First-principles data

Task: estimate the r²SCAN result for B substituting for Si at the (131) twin boundary in C54 TiSi2 (one solute atom per 0.73 nm², with a the shortest axis and c the longest) (remark: not checked against measurements).
Answer: segregation energy from a substitutional site in bulk TiSi2 (negative if bound) (most stable site) -1.08 eV